Simulation summary

When H5PtRb3 (P4/mbm) is calculated with r²SCAN+SOC, the SOC-induced valence-band spin splitting is 0.00 meV, the valence-band spin-splitting coefficient α is 0.00 eV Å, the spin-orbit-induced spin splitting in the conduction band is 0.00 meV and the CB spin-splitting coefficient α is 0.00 eV Å.
We ran r²SCAN+SOC on Cu2I4Sn (C2/m) and found that its SOC-induced valence-band spin splitting is 0.00 meV, its valence-band spin-splitting coefficient α is 0.00 eV Å, its spin-orbit-induced spin splitting in the conduction band is 0.00 meV and its CB spin-splitting coefficient α is 0.00 eV Å.
When FSe (P1) is calculated with r²SCAN+SOC, the SOC-induced valence-band spin splitting is 180 meV, the spin-orbit-induced spin splitting in the conduction band is 9 meV and the CB spin-splitting coefficient α is 0.15 eV Å.
We ran r²SCAN+SOC on AsBaNaS3 (P2_1/c) and found that its SOC-induced valence-band spin splitting is 0.00 meV, its valence-band spin-splitting coefficient α is 0.00 eV Å, its spin-orbit-induced spin splitting in the conduction band is 0.00 meV and its CB spin-splitting coefficient α is 0.00 eV Å.